Computed values

According to r²SCAN+U, CrF6NaSn (P-31c) has an E_above_hull of 40 meV atom⁻¹, a calculated density of 3.94 g/cm^3 and a formation energy per atom including spin-orbit coupling of -2.811 eV/atom.